Calculated properties

formula	space group	system	theory	remark	result
rhombohedral CdBi2PbO6	R3	fluorine replacing oxygen (F(O)) (site 1 of 2), substituted fraction x = 1/24	r2SCAN+rVV10	-	total spin magnetic moment of the cell 1 μB; largest local spin magnetic moment μ_spin 0.169 μB
Ba3Mn2WO9	P-3m1	Pt substituting for Mn, 1 in 4	PBEsol	-	total spin magnetic moment of the cell 13 μB; largest local spin magnetic moment μ_spin 3.673 μB
trigonal KMnSbCl6	P312	neutral potassium self-interstitial (K(i)), 27-atom simulation cell	r2SCAN	-	total spin magnetic moment of the cell 14 μB; largest local spin magnetic moment μ_spin 4.510 μB
monoclinic K2NaInBr4	P2/m	neutral sodium vacancy (V(Na)), 32-atom simulation cell	PBE0-1/3	-	total spin magnetic moment of the cell 1 μB; largest local spin magnetic moment μ_spin 0.100 μB
low-pressure Mg3BN3	-	palladium replacing magnesium (Pd(Mg)) (3-fold site), substituted fraction x = 1/24	r2SCAN+rVV10	-	total spin magnetic moment of the cell 2 μB; largest local spin magnetic moment μ_spin 0.869 μB
stannite Cu2CdSiTe4	I-42m	ruthenium replacing cadmium (Ru(Cd)), substituted fraction x = 1/4	PBEsol	doubtful	total spin magnetic moment of the cell 0.000 μB; largest local spin magnetic moment μ_spin 0.000 μB
β-InSe	P63/mmc	Al substituting for Se, 1 in 16	rVV10	doubtful: the moment doesn't fit the electron count, so bands are partly filled on this k-mesh	total spin magnetic moment of the cell 0.556 μB; largest local spin magnetic moment μ_spin 0.110 μB
monoclinic ZnAl4GeN6	Cm	neutral zinc-on-aluminum antisite (Zn(Al)) (site 2 of 2), 36-atom simulation cell	mBEEF	-	total spin magnetic moment of the cell 1 μB; largest local spin magnetic moment μ_spin 0.187 μB
tetragonal CuZn2AlS4	I-42m	lead replacing aluminum (Pb(Al)), substituted fraction x = 1/5	N12	-	total spin magnetic moment of the cell 0.926 μB; largest local spin magnetic moment μ_spin 0.104 μB
tetragonal LiCaUF8	I-4	tungsten replacing uranium (W(U)), substituted fraction x = 1/4	PBEsol+U+D3(BJ)-ATM	-	total spin magnetic moment of the cell 4 μB; largest local spin magnetic moment μ_spin 1.052 μB
cubic ScTaFe4	F-43m	hafnium replacing tantalum (Hf(Ta)), substituted fraction x = 1/4	HISS	doubtful	total spin magnetic moment of the cell 31 μB
rhombohedral BaCaBiBr	R-3m	neutral calcium-on-bismuth antisite (Ca(Bi)), 32-atom simulation cell	WC	doubtful: a missing or small moment may come from starting with too little spin, or none	total spin magnetic moment of the cell 0.000 μB; largest local spin magnetic moment μ_spin 0.000 μB
ZrSiO4	I41/amd	Au substituting for Zr, 1 in 6	LDA	doubtful	total spin magnetic moment of the cell 0.001 μB; largest local spin magnetic moment μ_spin 0.000 μB
orthorhombic MgGeN2	-	cobalt replacing germanium (Co(Ge)), Co doping level: 25%	PBEsol	-	total spin magnetic moment of the cell 1 μB; largest local spin magnetic moment μ_spin 0.686 μB
monoclinic AuBiO2	C2/m	neutral bismuth-on-gold antisite (Bi(Au)) (site 2 of 2), 32-atom simulation cell	r2SCAN	-	total spin magnetic moment of the cell 1.999 μB
trirutile-type MgBi2O6	-	zinc replacing bismuth (Zn(Bi)), substituted fraction x = 1/8	r2SCAN-L	-	total spin magnetic moment of the cell 2.926 μB; largest local spin magnetic moment μ_spin 0.354 μB
La2FeAlO6	C2/m	Cd substituting for Fe, 1 in 4	r2SCAN	not the ground state; doubtful: two programs disagree under PBEsol	total spin magnetic moment of the cell 14 μB
LiBeN	P21/c	Ge substituting for N, 1 in 16	PBEsol	-	total spin magnetic moment of the cell 1 μB; largest local spin magnetic moment μ_spin 0.162 μB
Ba2Bi2Se5	P-3m1	neutral Bi-on-Se antisite (next to 6 Ba), 36-atom cell	TASK	-	total spin magnetic moment of the cell 0.947 μB
Ga6P3AsSb2	P3m1	neutral Ga vacancy (site 4 of 6), 36-atom cell	revM11	doubtful	total spin magnetic moment of the cell 1 μB
hexagonal ordered InSe0.5S0.5	P63mc	tin replacing indium (Sn(In)) (site 1 of 4), substituted fraction x = 1/24	r2SCAN+D3(BJ)	doubtful: the moment doesn't fit the electron count, so bands are partly filled on this k-mesh	total spin magnetic moment of the cell 0.875 μB; largest local spin magnetic moment μ_spin 0.136 μB
orthorhombic CuSiO3	Pmma	platinum replacing copper (Pt(Cu)), substituted fraction x = 1/6	rVV10	not the ground state	total spin magnetic moment of the cell 5 μB; largest local spin magnetic moment μ_spin 0.662 μB
monoclinic TiS3	P21/m	cobalt replacing titanium (Co(Ti)), Co doping level: 25%	r2SCAN	-	total spin magnetic moment of the cell 1 μB; largest local spin magnetic moment μ_spin 0.887 μB
monoclinic CaV2O6	C2/m	lead replacing vanadium (Pb(V)), substituted fraction x = 1/6	PBEsol+U	-	total spin magnetic moment of the cell 0.999 μB; largest local spin magnetic moment μ_spin 0.658 μB
Fr2NaAlCl6	Fm-3m	Pb substituting for Na, 1 in 4	r2SCAN	-	total spin magnetic moment of the cell 1 μB; largest local spin magnetic moment μ_spin 0.308 μB
hexagonal La3CoGaS7	P63	neutral sulfur vacancy (V(S)) (site 3 of 3), 24-atom simulation cell	r2SCAN+rVV10	-	total spin magnetic moment of the cell 6 μB; largest local spin magnetic moment μ_spin 2.497 μB
tetragonal Ti4RhCo	P4/mmm	neutral rhodium-on-cobalt antisite (Rh(Co)), 24-atom simulation cell	optPBE-vdW	doubtful: the run may have ended in a false, metastable or unconverged electronic or spin state	total spin magnetic moment of the cell 0.001 μB; largest local spin magnetic moment μ_spin 0.001 μB
scheelite-type ScVO4	-	tellurium replacing scandium (Te(Sc)), substituted fraction x = 1/10	r2SCAN+D3(BJ)-ATM	-	total spin magnetic moment of the cell 1 μB; largest local spin magnetic moment μ_spin 0.162 μB
zinc-blende ZnS	F-43m	B substituting for Zn, 1 in 27	PBEsol+D3(BJ)	doubtful	total spin magnetic moment of the cell 0.248 μB; largest local spin magnetic moment μ_spin 0.028 μB
In6GaPAs6	Imm2	Mg substituting for In (site 4 of 6), 1 in 12	PBEsol	doubtful	total spin magnetic moment of the cell 0.266 μB; largest local spin magnetic moment μ_spin 0.031 μB
Ruddlesden-Popper Ba2ZrO4	-	cerium replacing barium (Ce(Ba)), substituted fraction x = 1/10	vdW-DF2	doubtful: the moment doesn't fit the electron count, so bands are partly filled on this k-mesh	total spin magnetic moment of the cell 1.139 μB; largest local spin magnetic moment μ_spin 1.003 μB
MnB2TiO6	R-3	Al substituting for B, 25% Al	r2SCAN+rVV10	-	total spin magnetic moment of the cell 10 μB; largest local spin magnetic moment μ_spin 4.405 μB